First-principles data

[r2SCAN] SnCu2S4 (space group P-3m1): density = 4.58 g/cm³, cohesive energy = 3.62 eV/atom, states at Fermi level = 0.275 per eV per atom
[r2SCAN] ZnSr (space group Pnma): density = 4.04 g/cm³, cohesive energy = 1.83 eV/atom
[r2SCAN+U] CsLiMoO4 (caesium lithium molybdate) (space group R3): density = 3.59 g/cm³, energy above competing phases = 36 meV/atom
[r2SCAN+rVV10] ordered K0.5Li1.5Se (space group Pmn21): density = 2.85 g/cm³, cohesive energy = 3.18 eV/atom